Calculated properties

Formula & Theory & Remark & Vacancy-mediated migration barrier of substitutional Ti on Al sites along [1$\bar{3}$0], as an Ti–vacancy pair [eV] \\
\hline
Ti migration along the Σ5 (310)[001] symmetric tilt grain boundary in fcc Al & PBEsol & the same calculation in r2SCAN missed its lab check; may depend on the cell's width & 1.16 \\